First-principles data

P at the Σ11 (113)[1-10] symmetric tilt grain boundary in fcc Ir, one solute atom per 0.86 nm² | PBEsol (remark: the same calculation in r2SCAN missed its lab check) | solute binding energy at the most stable site relative to a substitutional site in bulk Ir, negative if bound: -0.98 eV